First-principles data

Within PET-OMat-S (machine-learned potential), C11b Ti2Pd (+1% [001] uniaxial strain) is found to have a total energy per atom referenced to zero strain of 0.388 meV/atom and an applied uniaxial stress (σ > 0 for tension) of 0.720 GPa.
NbW3Mo (Fmm2, orthorhombic) (uniaxial ε_[010] = +3%, ε_⊥ = 0) was studied in r2SCAN meta-GGA, where its mean NN distance equals 2.743 Å, its shortest Mo–neighbor distance in the first coordination shell equals 2.723 Å and its maximum distance from Mo to its first-shell neighbors equals 2.815 Å.
MnFe5Ni2 (Pmmm) was studied in vdW-DF2, where its calculated band gap E_g equals 0.00 eV.
Within DFT (PBEsol), PbSnO3 (I4/mcm, tetragonal) (+1.5% biaxial strain parallel to (001)) is found to have a total energy per atom referenced to zero strain of 4.470 meV/atom and an average in-plane stress (tensile positive) of 3.611 GPa.